First-principles data

[LC-ωPBE-D3(BJ)/SMD//B3LYP-D4] aqueous cleavage of the Si-O bond of SiF-O at a corner of the cube Si8O12, whose other corners bear H (a cluster model of SiO2) by acid hydrolysis with H3O⁺, explicit solvation by 3 further H2O, 1 mol dm⁻³ etchant, by an associative mechanism (remark: this method missed its lab check; probably too high, as the hydronium must stay beside the bond): Gibbs energy of the reactant complex relative to the separated reactants (25 °C) = 40.7 kJ/mol, Gibbs energy of the first transition state relative to the separated reactants (Si-O forms, 25 °C) = 103.9 kJ/mol, Gibbs energy of the intermediate relative to the separated reactants (adduct, 25 °C) = 97.8 kJ/mol, Gibbs energy of the second transition state relative to the separated reactants (Si-O breaks and 2 H transfers, 25 °C) = 106.1 kJ/mol, Gibbs energy of the product complex relative to the separated reactants (25 °C) = 47.0 kJ/mol
[r2SCAN molecular dynamics] rearranged form of bare monoclinic HfO2(001), then modified (O replaced by 2 Cl: 5.7 per nm²), recoil ejection of HfCl2 from the surface, kick along the outward normal to the group HfCl2 as a whole, which has 1 Hf-O and 2 Hf-Cl bonds to the surface and whose Hf lies 1.98 Å below the highest atom, 1.06 nm² cell at 0 K, one trajectory after a recoil of 3.963 eV (remark: may be off, as the trajectory didn't conserve energy well): angle of its flight from the normal (as the HfCl4 comes clear) = 43 degrees, kinetic energy of its lateral motion (as the HfCl4 comes clear) = 0.17 eV, kinetic energy of its rotation and vibration (as the HfCl4 comes clear) = 0.15 eV, kinetic energy of the slab (as the HfCl4 comes clear) = 0.68 eV, largest displacement in the slab (as the HfCl4 comes clear) = 0.26 Å
[DFT (PBEsol)] α-cristobalite SiO2(101) with 4.9 single silanols per nm², band of the symmetric C-H stretch of CH3 bonded to O (2 modes per cell) at the reacting site after the step O-Hf(OMe)3* → O-HfH(OMe)2* + H2C=O (earlier: Hf(OMe)4 monomer binds at O-H and loses OMe as MeOH), 1.6 nm² cell (remark: such values missed their lab check in r2SCAN+rVV10; another conformer than in r2SCAN+rVV10; the product may have lower forms): harmonic wavenumber (intensity-weighted mean) = 2924 cm-1
[ωB97M-V//r2SCAN+rVV10] NF3/Ge(100)-(2×1) with OH and H on opposite ends of each dimer and every OH on the same side of the row, coverage 0.78 per nm², reacted: split into NF2 (on Ge) and F (on Ge), 1 F-N bond opened (remark: not checked against measurements; other products may be lower): reactive adsorption energy from the gas (negative if exothermic) = -2.56 eV
[PBEsol on r2SCAN+rVV10 geometries] short-circuited W(110)/ZrO2(001)/W(110) capacitor with a polar Pca2_1 film, 8 cation planes thick, bcc W strained to fit the film, abrupt single-domain model, polarization counted from cubic fluorite, with 1/2 H added for each outermost cation at its top interface (remark: not checked against measurements; such voltages were far off in lab checks, mostly with the wrong sign): built-in voltage (top electron barrier minus bottom, at zero displacement field) = -0.09 V
[transition-state theory on rev-vdW-DF2//r2SCAN+rVV10] rutile SnO2(110), hydroxylated with 4.7 terminal OH/nm² and 4.7 bridging OH/nm², reaction O-H* + Si2Cl6 → O-Si(SiCl3)Cl2* + HCl (first ligand exchange; SiCl3 = trichlorosilyl), cell cross-section 1.29 nm² parallel to the surface (remark: r2SCAN+rVV10 missed its lab check on barriers; a barrierless path may exist; sensitive to the slab's thickness): log10 of the rate constant of crossing the barrier in s⁻¹ (from the adsorbed state, 300 °C) = 7.9, log10 of the rate constant of crossing the barrier in s⁻¹ (from the adsorbed state, 400 °C) = 8.5
[PBEsol on r2SCAN geometries] ZrSi2 (space group Cmcm), dissolved Ir, rich limits set by the pure elements or spontaneous vacancies, ignoring other compounds (remark: the same calculation in r2SCAN missed its lab check): equilibrium activation energy of diffusion by Si vacancies, from its most stable site (Zr-rich) = 1.88 eV, equilibrium activation energy of diffusion by Si vacancies, from its most stable site (Si-rich) = 3.89 eV
[r2SCAN+rVV10] glassy WO3, one N2 molecule, most favorable site in one cell, center to nearest glass atom 2.48 Å before insertion, shortest contact after insertion 2.66 Å for N–W, no thermal motion (remark: a learned potential made the glass; bonds of the glass change; its cells are open ones, with large voids; counted from a lower form of the glass): Bader charge of the molecule = 0.02 e, bond length in the molecule = 1.111 Å, largest displacement of an atom of the glass = 0.53 Å, strain energy of the glass = 0.12 eV
[r2SCAN with HSE06 band edges] cubic scandia (space group Ia-3, no. 206), ruthenium replacing scandium (Ru_Sc), at the 8a Wyckoff position with 6 O nearest neighbours, average distance 2.12 Å (remark: such peaks were too low in GaN): emission peak if radiative (hole capture at charge 0) = 2.09 eV
[LAK ΔSCF on r2SCAN geometries] amorphous In-Ga oxide (In:Ga = 3:1), In atom (with a share of the trapped electrons; neighbours O at 2.08, 2.12, 2.17, 2.26 and 2.28 Å; nearest metal In at 2.71 Å; 2.68 Å from the defect) at interstitial H (charge -1; as a hydroxyl; nearest metals In at 2.4 Å, Ga at 2.6 Å, In at 2.6 Å, In at 2.7 Å and In at 2.8 Å) (remark: not checked against measurements; a learned potential made the glass; it may ionize in a larger cell; metals trap two of the electrons, and in HSE06 such forms are almost never as stable as charge +1; without the cell's charged background, about 0.2 eV higher per unit of positive charge): core-level In 3d binding-energy shift (relative to its element's mean in the defect-free film) = -0.82 eV
[r2SCAN meta-GGA] amorphous In-Zn-O with In:Zn = 5:1, O atom (bonded to 3 In; 3.63 Å from the defect) at an O vacancy (charge 0; the missing O was bonded to 3 In; nearest metals In at 1.8 Å, In at 1.9 Å, In at 2.2 Å, Zn at 3.4 Å and Zn at 3.5 Å) (remark: such values missed their lab check; a learned potential made the glass; it may ionize in a larger cell; includes a lasting rearrangement of the glass): quadrupole coupling C_Q of ¹⁷O = 3.26 MHz, field-gradient asymmetry η = 0.38
[DFT (PBEsol)] Ti substituting for Ni at the coincidence interface of NiAl(110) with bcc Ta(110), one solute atom per 0.70 nm², matched at 2:3 surface cells, rotated by 0°, Ta strained by 0.1% and 0.1% (remark: the same calculation in r2SCAN missed its lab check; an idealized interface, with no sites tried inside the Ta; the conductor would break within itself first): Rice-Wang change in the work of separation per solute atom (negative if embrittling) (solute on the Ta fracture surface) = 0.91 eV
[r2SCAN meta-GGA] interstitial H near the interface of SiO2 on Si(001), 0.4 Å into the amorphous SiO2 from interface 1, bonded to 1 O at charge +1, bonded to 1 Si at charge -1 (remark: one site in one model; its rebonding leaves an atom further out short of a bond; the same calculation in HSE06 missed its lab check): effective correlation energy U (charge 0) = 0.01 eV
[PBEsol at r2SCAN's lattice] rutile titanium dioxide, aluminum replacing titanium paired with a hydrogen interstitial defect (Al_Ti–H_i), charge 0, C1 symmetry, local vibrational mode: the highest of 2, mainly a stretch of O-H (remark: the perfect host has unstable modes in r2SCAN): harmonic wavenumber = 3356 cm-1
[RPBE on rescaled r2SCAN geometries] tetragonal molybdenum disilicide (space group I4/mmm, no. 139), freestanding 1.19-nm-thick (101)-oriented thin film, 12 atomic layers thick, terminated on each side by Si 0.99 Å above the next Mo plane before relaxation, ordered top-side Cl adsorption at 7.4×10¹⁴ atoms/cm² (remark: this method missed its lab check on elements' work functions): work function (mean of the top and bottom faces) = 4.49 eV
[r2SCAN molecular dynamics] GaAs(100)-(2×2), ending in As-S pairs, recoil ejection of Ga from the surface, kick along the outward normal to Ga, 3 Ga-As and 1 Ga-S bonds to the surface, 1.50 Å below the highest atom, 1.28 nm² cell at 0 K, one trajectory at 9.38 eV recoil: kinetic energy of the Ga along the normal (at 94.31 fs) = 3.44 eV, kinetic energy of the Ga along the normal (at 111.55 fs) = 2.92 eV, kinetic energy of the Ga along the normal (at 130.16 fs) = 2.40 eV, kinetic energy of the Ga along the normal (at 150.33 fs) = 1.93 eV, kinetic energy of the Ga along the normal (at 172.22 fs) = 1.54 eV, kinetic energy of the Ga along the normal (at 195.6 fs) = 1.31 eV